compound  case  method  remark  bond distance R(Hf–H) [Å]  shortest Hf–O bond length [Å]  distance from Hf to its farthest bonded O neighbor [Å]
hydroxylated monoclinic HfO2(-111), with 2.3 terminal OH and 2.3 bridging OH per nm²  surface Hf atom (bonded to H and 6 O; 2.1 Å below the adsorbate-free surface's top heavy atom) beside intact adsorbed AlHMe2, coverage 0.76 per nm²  r²SCAN+rVV10  a bond of the surface opens  2.01  2.04  2.17